DFT results

* amorphous InGaZnO4 of low density (5.53 g/cm³), O atom (bonded to 1 In, 1 Ga and 1 Zn; 3.02 Å from the defect) at interstitial H (charge -1; as a hydroxyl; nearest metals Ga at 2.3 Å, Zn at 2.4 Å, Zn at 2.7 Å, Ga at 2.8 Å and In at 2.9 Å): HSE06 on r2SCAN geometries (remark: such values missed their lab check; a learned potential made the glass; metals trap two of the electrons, and in HSE06 such forms are almost never as stable as charge +1) quadrupole coupling C_Q of ¹⁷O -5.81 MHz